Simulation summary

formula  space group  case  functional  remark  result  experimental value
palladium sulfide (101) surface  P4$_{2}$/mmc  9.1 Å thick film  HISS  -  calculated direct gap E$_{g}$,dir 1.820 eV  bulk PdS (P42/m): band gap 1.6 eV
Bi$_{3}$SbTe$_{6}$  P2$_{1}$/m  zirconium substitutional on bismuth (site 2 of 3), substitution level 1/12  DFT (PBEsol)  -  substitution energy -1.34 eV  -
La$_{2}$Bi$_{2}$O$_{4}$IBr$_{3}$  I4mm  -  evGW0@r²SCAN  -  strong-absorption onset (α = 10 μm⁻¹) 5.011 eV; reflectivity at 589 nm 14.74 %; index of refraction at 589 nm 2.246; extinction coefficient k at 589 nm 0.000; index of refraction at 193 nm 3.059; extinction coefficient k at 193 nm 1.222  -
Fe$_{4}$CoPd$_{2}$Ni (110) surface  P4mm  7.5 Å thick film  DFT (r2SCAN)  -  net spin moment 1.95 μB/atom  -
Ga$_{7}$N$_{3}$Sb$_{4}$  R3  -  PET-OMAD-S (machine-learned potential)  -  VRH shear modulus G 41.95 GPa; E$_{VRH}$ 107.6 GPa; elastic constant C$_{11}$ 149.7 GPa; elastic constant C$_{12}$ 46.61 GPa; elastic constant C$_{13}$ 47.79 GPa; elastic constant C$_{33}$ 160.4 GPa  -
Ba$_{5}$AuAg$_{4}$ (110) surface  P4/mmm  11.3 Å thick film  HISS  doubtful: it includes the strain energy of another functional's geometry  surface formation energy 0.42 J/m2  -
lithium titanium pyrophosphate  P2$_{1}$  neutral vacancy on the titanium sublattice, calculated in a cell of 44 atoms  MS-PBEl  -  net spin magnetisation per cell 0.000 Bohr magnetons; largest atomic spin magnetic moment 0.000 Bohr magnetons  -
Ba$_{2}$Sc$_{2}$O$_{5}$  Ima2  neutral copper interstitial, calculated in a cell of 36 atoms  B3LYP  -  calculated maximum bandgap in the neighbourhood of the Fermi energy 1.976 eV; calculated HOMO-LUMO gap 1.650 eV; net spin magnetisation per cell 1 Bohr magnetons; largest atomic spin magnetic moment 0.188 Bohr magnetons  -
ordered CdS$_{0.25}$Se$_{0.75}$  Pm  neutral antisite selenium on the cadmium sublattice (site 5 of 8), 32-atom supercell, referenced to the pure elements  mBEEF  doubtful: it includes the strain energy of another functional's geometry  formation energy 3.36 eV  -
double perovskite MgLa$_{2}$IrO$_{6}$ (010) surface  -  8.4 Å thick film  hybrid DFT (HSE06)  doubtful: it includes the strain energy of another functional's geometry  surface formation energy 1.40 J/m2  -
ordered Zr$_{0.8}$Ti$_{0.2}$C (110) surface  I4/mmm  9.2 Å thick film  r²SCAN+SOC  -  vacuum work function 3.95 eV  -
ScPd$_{5}$In$_{2}$  I4/mmm  neutral nitrogen interstitial, calculated in a cell of 32 atoms  DFT (r2SCAN)  -  density of electronic states g(E) within roughly 0.4 eV on either side of the Fermi level 0.320 states/eV per atom  -
Ni2CuAl  I-4m2  Co substituting for Ni (site 1 of 2), 1 in 16  DFT (PBEsol)  doubtful  net spin magnetisation per cell 0.467 Bohr magnetons; largest atomic spin magnetic moment 0.357 Bohr magnetons  -
BeZnGe$_{2}$As$_{4}$ (100) surface  I$\bar{4}$  13.8 Å thick film  r²SCAN+D3(BJ)-ATM  -  calculated direct gap E$_{g}$,dir 1.102 eV  -
Ba$_{3}$Au$_{2}$In$_{7}$  R$\bar{3}$m  -  hybrid DFT (HSE06)  doubtful: it includes the strain energy of another functional's geometry  ΔH$_{f}$ -0.50 eV/atom  -
LuFe4B  P6/mmm  neutral Lu vacancy (20-fold site), 36-atom cell  r²SCAN+rVV10  -  density of electronic states g(E) within roughly 0.4 eV on either side of the Fermi level 0.576 states/eV per atom; spin polarization ratio near the Fermi energy -42.89 %; net spin magnetisation per cell 51.01 Bohr magnetons; largest atomic spin magnetic moment 2.849 Bohr magnetons  -